crystal  symmetry  functional  result
Y2AsSe  P4/mmm  r²SCAN  Vzz at the As nucleus 0.88 ×10²¹ V/m²; EFG asymmetry parameter η at the As site 0.00; As quadrupolar coupling constant CQ (absolute value) 6.61 MHz; highest As NQR frequency 3.30 MHz; Vzz at the Se nucleus -1.57 ×10²¹ V/m²; EFG asymmetry parameter η at the Se site 0.00
Y2IrAg  P4/mmm  r²SCAN  g(EF) 0.59 per eV per atom
Ti4AlPN2  P-6m2  r²SCAN  V/N 12.7 Å³/atom
TiNbAl2  P4/mmm  r²SCAN  V/N 16.3 Å³/atom
C4H8Br2N4  P21/c  HSE06  calculated VBM–CBM gap 4.83 eV
C26H16N4O4  P-1  r²SCAN+rVV10  V/N 9.2 Å³/atom
IrCuCdH6  C2  HSE06  calculated smallest direct band-gap energy Eg,dir 2.96 eV; calculated Eg^SOC 1.80 eV; calculated min. direct gap (incl. SOC) 2.82 eV
Rb2B4O7 (rubidium tetraborate)  P-1  r²SCAN  mean Bader charge on rubidium atoms 0.89 e; mean Bader charge on boron atoms 2.42 e; mean Bader charge on oxygen atoms -1.64 e
Zr2TiS6  C2/m  HSE06  calculated smallest direct band-gap energy Eg,dir 1.35 eV; calculated Eg^SOC 1.30 eV
Mg3Co4Si4  I-43m  r²SCAN  lightness in the CIE L*a*b* color space 72; CIELAB a* -5; CIELAB b* -1; CIELAB chroma 5
PdIBr  P2_1/c  r²SCAN+rVV10 shifted to the HSE06 gap  refractive index along the b axis at 589 nm 4.28; RI at 589 nm (46° from the c axis) 4.12; refractive index for 589 nm light polarised at an angle of 32° to the a-axis 3.51
Co2NiZn  P4mm  r²SCAN  absorption cross section per unit volume of a small sphere in water from 400 to 700 nm 15 μm²/μm³; absorption cross section per unit volume of a small sphere in water from 700 to 1350 nm 2.9 μm²/μm³
Y6PtSe2S3  C2/m  r²SCAN  Vzz at the Se nucleus 2.51 ×10²¹ V/m²; EFG asymmetry parameter η at the Se site 0.26
ScHfIn  I4mm  r²SCAN  intensity reflection coefficient at 450 nm 52 %; intensity reflection coefficient at 550 nm 52 %; intensity reflection coefficient at 633 nm 53 %; intensity reflection coefficient at 650 nm 53 %
HfNb2Au  P4mm  r²SCAN  ε2^inter(0.5 eV) 112; ε2^inter(0.75 eV) 72; ε2^inter(1 eV) 45; ε2^inter(1.25 eV) 34; ε2^inter(1.5 eV) 28; ε2^inter(2 eV) 22
HgIr2O6  C2/m  r²SCAN  net magnetic moment μ 0.00 Bohr magnetons per atom